Simulation summary

compound & space group & system & functional & theoretical smallest direct gap [eV] \\
\hline
Na2ThF6 & P-62m & - & HSE06 & 9.163 \\
Pb4SnS5(100) surface & I4/mmm, No. 139 & 4.2 Å slab & PBE & 1.696 \\